{"formula": "CsKTeCl4I2", "sg": "I-4m2", "xc": "DFT (r2SCAN)", "median energy of the optical transitions [eV]": 4.961, "energy of mixing from Cs2TeCl4I2 and K2TeCl4I2 in the I4/mmm structure [meV/atom]": 4.668}